Within M11, Na<sub>2</sub>HgSiS<sub>3</sub>Se [Cm] is found to have a calculated minimum direct energy gap of 7.058 eV.
Within r²SCAN, KAsHf<sub>2</sub>O<sub>6</sub> [Amm2] is found to have an electron band mass of 1.25 m0.
CuSbS [Pmn2<sub>1</sub>] (cell parameters taken from CuSbSe) was studied in HSE06, where its calculated VBM–CBM gap equals 0.00 eV.
Cu<sub>2</sub>TeI<sub>6</sub> [R-3] was studied in HSE12s, where its calculated VBM–CBM gap equals 2.16 eV.
Within PBEsol, wurtzite cadmium(II) telluride ((10-10)-plane biaxial strain: +0.8%) is found to have an electron band mass of 0.06 m0. Experiment gives unstrained CdTe (zincblende, F-43m) an electron mass of 0.1 m_e.
W5MoNi2 [P-4m2] was studied in r²SCAN+rVV10, where its cell volume per atom equals 14.4 Å³ per atom.
the Al-Fe-Ir-Rh compound Al<sub>4</sub>Fe<sub>2</sub>IrRh [P4/mmm] was studied in PET-OMat-S (machine-learned potential), where its C<sub>44</sub> equals 112.4 GPa, its Poisson's ratio from the Hill-averaged bulk and shear moduli equals 0.273, its isotropic aggregate V<sub>P</sub> equals 6.279 km/s, its S-wave velocity of the polycrystalline material equals 3.512 km/s and its Debye characteristic temperature from elastic data equals 498.4 K.
Within GW (G0W0@r²SCAN), AgHgSI [Pmma] (+2.4% biaxial strain in the (001) plane, other dimensions held) is found to have a calculated minimum direct energy gap of 2.418 eV.
Li2ZnSn [F-43m] was studied in MS0, where its formation energy per atom equals -0.37 eV/atom.
ZrTeF<sub>2</sub> [Pmmn] (cell parameters taken from ThTeF<sub>2</sub>) was studied in PBEsol, where its median ħω of optical transitions equals 2.148 eV.
Within r²SCAN, the titanium tungsten nickel silicide TiWNi<sub>2</sub>Si<sub>2</sub> [P2<sub>1</sub>/m] (at 7.5 GPa) is found to have a cell volume per atom of 12.3 Å³ per atom.
Within PBEsol, ZrPt5Co2 [I4/mmm] (spins alternating (001) planes) is found to have a cell volume per atom of 14.5 Å³ per atom.